First-principles data

SrCaRh3Mg [R3m] | r²SCAN (remark: doubtful: the average over energy may be far from the value at the Fermi level itself, and can even change the other way) | density of states within about 0.4 eV of the Fermi level 0.821 states/eV per atom
HfTi5Mo2Ga4 [No. 12] | GGA-PBEsol | volume 16 Å³ per atom
Ag2HgSiS2Te2 [Fmm2] | r²SCAN+SOC | energy of formation -0.3 eV per atom
Ca2MgNi2 [No. 71] | GGA-PBEsol | density of states within about 0.2 eV of the Fermi level 0.489 states/eV per atom | shear modulus (Hill average) 27.24 GPa | Young's modulus (Hill average) 69.65 GPa | Poisson's ratio (Hill average) 0.278 | longitudinal speed of sound in a polycrystal 4.941 km/s | transverse speed of sound in a polycrystal 2.738 km/s
Be2ZnCdSe4 [Pm] | GGA-PBEsol | shear modulus (Hill average) 32.61 GPa | Young's modulus (Hill average) 84.02 GPa | highest zone-centre vibration of the computed cell 530.2 cm⁻¹ | energy of mixing from BeZnSe2 and BeCdSe2 in the Pmn21 structure 5.911 meV/atom | Poisson's ratio (Hill average) 0.288 | longitudinal speed of sound in a polycrystal 4.611 km/s
HfTa2Nb2 [No. 12], cell parameters taken from TiTa2Nb2 | r²SCAN | lowest optical phonon at the zone centre (negative if imaginary) 65.53 cm⁻¹
RhPt2Zn [Cmmm], -4.5% biaxial strain in the (001) plane | rev-vdW-DF2 | volume 14 Å³ per atom
Tl2InH3F6 [No. 12] | LDA | hole mass (harmonic mean over directions) 2.295 m_e
ZrTiN2 [No. 123] | r²SCAN | resistivity from phonons at 300 K (in the basal plane) 27.98 μΩ cm | resistivity from phonons at 300 K (along c) 22.04 μΩ cm | electron-phonon coupling constant λ 1.086 | electrons' mean free path at 300 K 2.715 nm
In3GaP2Sb2 [No. 25] | PET-MAD-S 1.6 (machine-learned potential) | elastic Debye temperature 245.7 K
Ir2CoNi [No. 12] | GGA-PBEsol | density of states within about 0.2 eV of the Fermi level 1.364 states/eV per atom | mean Fermi velocity 3.278 10⁵ m/s | spin polarisation near the Fermi level -12.65 % | largest spin moment on one atom 1.519 μB
GaAlS3 [No. 9] | PET-OMat-S (machine-learned potential) (remark: without LO-TO splitting) | top optical phonon 487 cm⁻¹
Hf2RuRh [P4/mmm] | PET-OMat-S (machine-learned potential) | elastic constant C44 63.32 GPa | Poisson's ratio (Hill average) 0.365 | longitudinal speed of sound in a polycrystal 4.350 km/s | transverse speed of sound in a polycrystal 2.007 km/s | elastic Debye temperature 260.8 K
Heusler TiCo2Si | GGA-PBEsol (remark: without LO-TO splitting) | top optical phonon 327 cm⁻¹
La2Ru2GeSi [P4mm] | LDA | density of states within about 0.2 eV of the Fermi level 0.738 states/eV per atom
TiCoGe [No. 189] | LDA | theoretical band gap 0.0 eV
PtCu3 [Pm-3m] | mBEEF | theoretical band gap 0.0 eV [experimental value: band gap = 0 eV (ordered L1_2, metallic, no gap)]
AuCuAl2O4 [No. 187], 4 GPa | r²SCAN (remark: without LO-TO splitting) | top optical phonon 847 cm⁻¹
Ba4CoCuAg2N2 [No. 139] | SevenNet-l3i5 (machine-learned potential) | bulk modulus 40 GPa
SrInGaSnO6 [R3] | r²SCAN | theoretical smallest direct gap 2.523 eV
C15 NbCr2 [No. 227], +2.4% strain along the [110] axis, no transverse cell relaxation | SCAN | density of states within about 0.2 eV of the Fermi level 1.065 states/eV per atom
K2NaLiS2 [No. 115] | GGA-PBEsol | lowest optical phonon at the zone centre (negative if imaginary) 92.92 cm⁻¹ | mean electronic relative permittivity 3.648 | long-wavelength refractive index (mean over directions) 1.910 | birefringence (extraordinary less ordinary index) -0.008
Sr4As2HBr [No. 166] | GGA-PBEsol | bulk modulus 26 GPa
Mg3ZnS4 [No. 215] | r²SCAN | energy of formation -1.5 eV per atom